Calculated properties

Q: What does harmonic transition-state theory on rev-vdW-DF2 give for SiH4* → SiH3* + H* on I-precovered, Si-terminated NbSi2(10-12) (5.2 I/nm²) (1.53 nm² of surface per periodic cell) (remark: this method missed its lab check on clean surfaces' barriers; the layer rearranges into a higher form than its reference, and a lower one may exist; an adsorbed state may be short-lived; the surface itself rearranges)?
A: The base-10 logarithm of the per-site reverse rate constant in s⁻¹ at 300 °C and unit coverages is 6.9.

Task: estimate the r²SCAN ΔSCF on r²SCAN+rVV10 geometries result for an O atom (in C7H5CoO2; bonded to C, and to Hf of the surface) of reacted CoCp(CO)2 (turned into C7H7CoNO2 (with NH2 from the slab, on Hf)) on aminated monoclinic HfO2(001), with 3.8 bridging NH2 and 3.8 bridging OH per nm² (coverage 0.95 per nm²) (remark: not checked against measurements; the surface is metastable, as it has a lower form; other products may be lower).
Answer: core-level O 1s binding-energy shift (relative to O bonded to C in gaseous CoCp(CO)2) -1.95 eV, initial-state part of the O 1s shift (relative to O bonded to C in gaseous CoCp(CO)2) -0.65 eV and final-state (screening) part of the O 1s shift (relative to O bonded to C in gaseous CoCp(CO)2) -1.30 eV

Task: estimate the rev-vdW-DF2 result for adsorbed C2H5 on Ru(0001) with preadsorbed CH2CHCHCH2 at 2.0 per nm² (1.02 nm² of surface per periodic cell).
Answer: smallest bond length between C of the adsorbate and Ru of the surface 2.18 Å, smallest bond length between H of the adsorbate and Ru of the surface 1.96 Å, maximum C-H bond length within the adsorbate 1.16 Å and d(C–C) in the adsorbate 1.54 Å

Task: estimate the r²SCAN+rVV10 result for the etch step *Ti + *OH + HCl(g) → *Ti-Cl + H2O(g) (HCl turning OH into H2O) on hydroxylated anatase TiO2(001) with 4.7 terminal OH/nm² (simulation cell with a 1.28 nm² cross-section parallel to the surface) (remark: not checked against measurements).
Answer: E_a from the adsorbed state 0.43 eV, apparent activation barrier relative to the separated reactants -0.10 eV and barrier for the reverse step, starting from the adsorbed products 0.46 eV

Task: estimate the PW6B95-D3(BJ)//ωB97X-D3(BJ) result for the gas-phase abstraction Si(CH3)3(N(CH3)2) + Cl → Si(CH3)3(N(CH2)(CH3)) + HCl.
Answer: enthalpy change of the reaction at 298 K -57.2 kJ mol⁻¹

Q: What does PBEsol on r²SCAN geometries give for Sc on In's site at the inversion domain boundary of the type IDB* on (10-10) in InN in P63mc (defect charge of 0) (remark: not checked against measurements)?
A: The segregation energy at the site closest to the fault plane (negative = bound) is -0.050 eV and the minimum segregation energy among sites near the fault, negative if attractive is -0.056 eV.

Q: What does r²SCAN+rVV10 give for a shorted capacitor of polar (Pca21) Hf0.5Zr0.5O2 (001) between Ta-ended TaN(111) electrodes (8 cation planes thick, ordered alloy, rock-salt TaN strained to fit the film, abrupt single-domain model, polarization counted from cubic fluorite, with 1/2 F added for each outermost cation at its top interface) (remark: not checked against measurements; an electrode reconstructed)?
A: The change in mean electron barrier of both interfaces on polarization reversal (P_up − P_down) is -0.67 eV, the areal energy difference ΔE/A (polarised up minus polarised down) is -0.05 J/m2 and the V_top for equally stable P↑ and P↓ states (first order) is 0.05 V.

Q: What does r²SCAN with HSE06 band edges give for Ag on Nb's site in B-Nb2O5 in C2/c (in the growth that favours it most, with chemical potentials relative to the elements of 0 eV for Ag and -7.36 eV for Nb) (remark: not checked against measurements)?
A: The formation energy at the VBM for charge state +5 is -1.25 eV, the formation energy at the VBM for charge state +4 is 0.17 eV, the formation energy at the VBM for charge state +3 is 1.11 eV, the formation energy at the VBM for charge state +2 is 2.96 eV, the formation energy at the VBM for charge state +1 is 4.27 eV and the formation energy at the VBM for charge state 0 is 5.60 eV.

Q: What does transition-state theory on RPBE give for a copper adatom on iron (100) (remark: the same calculation in r2SCAN+rVV10 missed its lab check on barriers; the prefactor is assumed, and may be tenfold off)?
A: The rate per path of the adatom exchange mechanism with a surface-layer atom at 25 °C is 43 s⁻¹, the rate per path of the adatom exchange mechanism with a surface-layer atom at 100 °C is 6400 s⁻¹, the rate per path of the adatom exchange mechanism with a surface-layer atom at 250 °C is 1.9e+06 s⁻¹ and the rate per path of the adatom exchange mechanism with a surface-layer atom at 400 °C is 4.5e+07 s⁻¹.

Q: What does HSE06 give for a complex of Ga-site Si and Ga-site Be in β-Ga2O3 (ground-state configuration in each charge state) (remark: not checked against measurements)?
A: The relaxation volume ΔV_rel of the 0 charge state is -12.5 Å^3, the slope of the defect formation energy versus biaxial strain in the (001) plane (tensile positive) for charge state 0 is 176 meV/% and the strain coefficient of the formation energy for uniaxial stress along [100], tension positive, charge state q = 0 is 14 meV/%.

Q: What does HSE06 on r²SCAN geometries give for a Ga atom (bonded to 4 O; 2.95 Å from the defect) at an O vacancy (charge +2; the missing O was bonded to 1 Ga and 3 Zn; nearest metals Ga at 1.8 Å, Zn at 2.0 Å, Zn at 2.3 Å, Zn at 2.5 Å and Ga at 2.9 Å) in amorphous In-Ga-Zn-O (In:Ga:Zn = 1:1:4) (remark: such values missed their lab check; a learned potential made the glass)?
A: The NQCC C_Q for Ga-71 is 23.5 MHz.

Q: What does r²SCAN give for Rh-doped Σ7 (321)[-111] symmetric tilt grain boundary in bcc Mo (one solute per 0.93 nm² of boundary area) (remark: only its sign was checked against measurements)?
A: The Rice-Wang embrittlement energy per solute atom, signed negative for embrittlers and positive for cohesion enhancers, solute at its lowest-energy site on either fracture surface is -0.13 eV and the W_sep(segregated) − W_sep(clean), solute at the lowest-energy site on either fracture surface is -0.02 J/m2.

Q: What does rev-vdW-DF2 give for SiClF2/HfSi(210) (Si termination, lattice parameters b < c < a) (remark: this method missed its lab check)?
A: The E_f (vs. HF(g), SiH4(g), HCl(g), H2(g)) is -4.71 eV.

Q: What does r²SCAN with semicore states give for an O atom (bonded to 1 In and 2 Zn at 1.94 to 2.06 Å) in amorphous In-Ga-Zn oxide (In:Ga:Zn = 2:1:3) (defect-free, quenched sample 4) (remark: such values missed their lab check; a learned potential made the glass)?
A: The C_Q(¹⁷O) is -3.48 MHz.

Task: estimate the optB86b-vdW on r²SCAN geometries result for Co diffusion by exchange with a vacancy in Mo3Al in Pm-3n (substitutional on the Mo site, paired with V_Mo) (remark: not checked against measurements; an upper bound; activation energies built on it missed their lab check).
Answer: energy barrier for migration parallel to [001] 2.84 eV, upper bound on the 3D migration barrier 2.95 eV and highest saddle-point energy for solute jumps, relative to the most stable solute–vacancy pair 2.17 eV

Task: estimate the r²SCAN on HSE06 geometries result for a complex of F at an interstitial site and Ga-site In in wurtzite GaN (charge 0, spin 1/2, about C1 symmetry, nucleus: Ga with 4 N at 1.91 to 1.94 Å, 1.91 Å from the atom with the most spin) (remark: this charge is never the stable one; the isotropic part lacks core polarization; in a test radical the isotropic part was over 25% off the all-electron value).
Answer: isotropic hf interaction constant a of ⁶⁹Ga -102 MHz and dipolar hyperfine coupling T(⁶⁹Ga) (A∥ = A_iso + 2T) 4.26 MHz

Q: What does r²SCAN+rVV10 on rev-vdW-DF2 geometries give for an ordered monolayer of the amine C6H7N (R-NH2 → RNH2*, R = phenyl) on bare tetragonal SrTiO3(001), SrO-ended (molecular coverage 4.95 nm⁻², 3 per periodic cell) (remark: not checked against measurements; protons moved, so the layer isn't quite the equation's product)?
A: The monolayer formation energy per molecule from the uncoated substrate and the vapor (negative values favorable) is -1.12 eV.

Task: estimate the LAK on r²SCAN geometries result for an O atom (bonded to 4 In; 3.01 Å from the defect) (the lower in coupling of 2 such) at an O vacancy holding one H (charge +1; as H on metal; the missing O was bonded to 4 In; nearest metals In at 2.3 Å, In at 2.4 Å, In at 2.5 Å, In at 2.5 Å and In at 3.0 Å) in In2O3 with an amorphous structure (remark: such values missed their lab check; a learned potential made the glass; the sign means little, as η is near 1).
Answer: C_Q(¹⁷O) 0.49 MHz

Task: estimate the r²SCAN result for a selenium divacancy in cubic ZnSe (defect charge of +2) (remark: such values missed their lab check, which had only other elements).
Answer: initial-state Se 3d core-level binding energy shift relative to the pristine crystal for an atom 4.0 Å from the defect center 0.92 eV, initial-state ΔBE(Zn 2p) w.r.t. perfect crystal (one atom at r = 4.1 Å from defect center, 3rd highest value of 3 site types at this r) 0.41 eV, Zn 2p BE shift vs. defect-free bulk in the initial-state approximation (single atom 4.1 Å from the defect centre, 2nd highest in value of 3 environments at this distance) 0.95 eV, initial-state Zn 2p BE shift vs. pristine bulk (one atom at 4.1 Å from the defect center, highest-valued of 3 distinct environments there) 1.04 eV, initial-state Zn 2p core-level binding energy shift relative to the pristine crystal for an atom 4.2 Å from the defect center 1.16 eV and initial-state chemical shift of the Zn 2p binding energy with respect to the defect-free host, averaged over 2 atoms located 4.4 Å from the center of the defect 0.43 eV

Task: estimate the RPBE at r²SCAN's lattice result for a complex of interstitial N and interstitial N in wurtzite AlN (C1-symmetric defect with net charge -1) (remark: the defect has a further local mode, which wasn't calculated).
Answer: shortest N–N bond length at the defect 1.344 Å

Task: estimate the r²SCAN+rVV10 result for a bilayer of MoSiGeN4 (N-Ge-N-Mo-N-Si-N from the bottom) on WSi2N4 in AbBcBbA CbBaBbC stacking (stacking written from the bottom layer up, anion sites capitalized, lattice mismatch fully accommodated by strain) (remark: not checked against measurements).
Answer: vacuum-aligned VBM at Γ (upper-side vacuum) -4.579 eV, VBM weight on layer 1 from the bottom 99 %, VBM weight on layer 2 from the bottom 1 %, K-point conduction-band minimum (CBM) measured from the upper-surface vacuum level -3.688 eV, CBM weight on layer 1 from the bottom 0.00 % and CBM weight on layer 2 from the bottom 100 %

Q: What does HSE06 on r²SCAN geometries give for an O atom (bonded to 3 Ga; 3.76 Å from the defect) at interstitial H (charge +1; as a hydroxyl; nearest metals Ga at 2.4 Å, Ga at 2.4 Å, Ga at 2.8 Å, Zn at 2.9 Å and Ga at 3.0 Å) in a-Ga-Zn-O (cation ratio Ga:Zn = 5:1) (remark: such values missed their lab check; a learned potential made the glass)?
A: The C_Q(¹⁷O) is 5.52 MHz.

Task: estimate the HSE06 result for oxygen interstitial close to the amorphous SiO2/amorphous InGaZnO4 interface (1.2 Å into the amorphous InGaZnO4 from interface 1, bonded to 1 In + 1 O at charge +2, bonded to 2 Ga + 1 In at charge -2) (remark: one site in one model; a metastable level; not converged with the cell's size; this method missed its lab check).
Answer: -1/-2 CTL referenced to the VBM of amorphous InGaZnO4 1.56 eV, E_C − E_t (-1/-2, a-InGaZnO4) 1.06 eV, -1/-2 CTL referenced to the VBM of amorphous SiO2 1.94 eV and E_C − E_t (-1/-2, a-SiO2) 5.53 eV

Q: What does r²SCAN on HSE06 geometries give for Ag at an interstitial site in beta-Si3N4 (charge -2, spin 1/2, about Cs symmetry, nucleus: N with 3 Si at 1.73 to 1.77 Å, 3.38 Å from the atom with the most spin, mean of 2 alike) (remark: this charge is never the stable one)?
A: The quadrupolar coupling constant C_Q for nitrogen-14 is -2.28 MHz and the Voronoi spin population of the atom is 0.026 electrons.

Task: estimate the r²SCAN-D4/SMD//B3LYP-D4 with no outer waters result for the aqueous equilibrium [Ge(OH)6]²⁻ + C4H6O5 ⇌ [Ge(C4H3O5)(OH)3]²⁻ + 3 H2O (ligand, in any protonation state: L-malate) (remark: not checked against measurements, and ωB97M-V/SMD's mean absolute error on binding constants is 9.3 log units).
Answer: logarithmic equilibrium constant log K at 25 °C 24.7

Task: estimate the RPBE on r²SCAN+rVV10 geometries result for a shorted capacitor of polar (Pca21) Hf0.5Zr0.5O2 (001) between RuAl(110) electrodes (8 cation planes thick, ordered alloy, CsCl-type RuAl strained to fit the film, abrupt single-domain model, polarization counted from cubic fluorite, with 1/2 N added for each outermost cation at its top interface, polarized toward the top interface) (remark: not checked against measurements; includes any change in the interface's reconstruction).
Answer: uncorrected N incorporation energy at the stoichiometric interface, referenced to N2 at 0 K -0.79 eV per N added

Q: What does r²SCAN+rVV10 with HSE06 band edges give for Cr on Ga's site in GaAlSb2 in P-4m2 (an ordered alloy) (remark: unreliable, as a larger cell changes the relaxation energy greatly; this method missed its lab check on levels)?
A: The structural relaxation energy after a defect of charge -1 captures a hole is 0.14 eV and the avg. phonon energy (h⁺ capture at q = -1) is 15 meV.

Task: estimate the LAK ΔSCF on r²SCAN geometries result for an O atom (neighbours Zn at 1.91 Å (which has 4 O), Zn at 1.96 Å (5 O), Zn at 2.03 Å (4 O), Zn at 2.05 Å (4 O); 2.58 Å from the defect) at interstitial H (charge -1; as H on metal; nearest metals Zn at 1.8 Å, Zn at 1.8 Å, Zn at 2.5 Å, Zn at 2.7 Å and In at 3.0 Å) in amorphous In-Ga-Zn-O (In:Ga:Zn = 1:1:2) (remark: not checked against measurements; a learned potential made the glass; usually not the lowest form at this charge; without the cell's charged background, about 0.2 eV higher per unit of positive charge).
Answer: ΔBE(O 1s) relative to the O mean in the defect-free film -0.35 eV

Task: estimate the r²SCAN-D4/SMD//B3LYP-D4 result for the aqueous oxidation of the Si-Si bond of SiH2(OH)-SiH2BH3⁻ (a cluster model of boron-doped silicon) by peracetic acid (microsolvated by 3 additional H2O, etchant at 1 M, multistep oxidative route, not the lowest identified) (remark: this method missed its lab check).
Answer: maximum Gibbs energy rise from the reactants or any minimum to a later transition state at 25 °C 75.0 kJ mol⁻¹

Q: What does r²SCAN on HSE06 geometries give for a complex of Zn-site Na and Zn-site Ag in wurtzite ZnO (charge -1, spin 1/2, about Cs symmetry, nucleus: O with 2 Zn at 1.92 Å, 1 Ag at 2.02 Å and 1 Na at 2.25 Å, 2.02 Å from the atom with the most spin) (remark: sensitive to the k-mesh; in a test radical the isotropic part was over 25% off the all-electron value)?
A: The ¹⁷O hyperfine coupling (A_xx + A_yy + A_zz)/3 is -42.5 MHz and the A_dip(¹⁷O) (A∥ = A_iso + 2A_dip) is -39.9 MHz.

Task: estimate the HSE06 result for a complex of a substitutional S impurity and a substitutional S impurity in cubic diamond (C) (charge -1, spin 1/2, about Cs symmetry, nucleus: C with 4 C at 1.43 to 1.60 Å and 1 S at 2.08 Å, 2.08 Å from the atom with the most spin).
Answer: isotropic ¹³C hyperfine coupling constant 44.4 MHz, dipolar ¹³C hyperfine coupling constant T (A∥ = a_iso + 2T) 1.03 MHz, Voronoi spin population of the atom 0.015 electrons, site-projected net spin of s character (PAW sphere) 0.006 electrons and p-projected spin magnetization within the atom's PAW sphere 0.001 electrons

Q: What does r²SCAN+rVV10 give for the band of the Si-O stretch of O bonded to Mo and Si (mixed with the antisymmetric Mo-O stretch of O bonded to Mo and Si; the lower in wavenumber of 2 such; one mode per cell) at the reacting site after the step O-H* + O-MoO2Cl* → (O)2MoO2* + HCl (earlier: MoO2Cl2 binds at O-H and loses Cl as HCl) on Si(100)-(2×1), with one OH and one H on each dimer, and every OH on the same side of the row (1.2 nm² cell) (remark: the product may have lower forms)?
A: The average interatomic distance in the bonds that stretch is 1.685 Å, the Cartesian IFC between the bonded atoms in the bond direction is 18.0 eV/Å² and the relative contribution of the named vibration to the band is 72 %.